First-principles data

Within PET-OMat-S (machine-learned potential), rhombohedral CsSrP (R-3m) is found to have a formation energy of -0.43 eV atom⁻¹.

monoclinic CuAg3Br4Cl4 (C2/m) was studied in LDA (remark: doubtful), where its formation energy equals -0.59 eV atom⁻¹.

K2GeSnBi2 (P3m1) was studied in optB86b-vdW, where its formation energy equals -0.25 eV atom⁻¹.

Within MS2, hexagonal Ba2AgCuSb2 (P-6m2) (remark: doubtful: it includes the strain energy of another functional's geometry) is found to have a formation energy of -0.74 eV atom⁻¹.

Within revTPSS, rhombohedral SrCaNCl (R-3m) is found to have a formation energy of -1.55 eV atom⁻¹.

trigonal Sc2GaAlN4 (P3m1) was studied in r²SCAN, where its formation energy equals -1.45 eV atom⁻¹.

monoclinic In2Ga2Te3Se3 (Cm) was studied in PET-OMat-S+D3(BJ) (machine-learned potential), where its formation energy equals -0.37 eV atom⁻¹.

Within HSE06, trigonal MgCd3STe3 (P3m1) is found to have a formation energy of -0.76 eV atom⁻¹.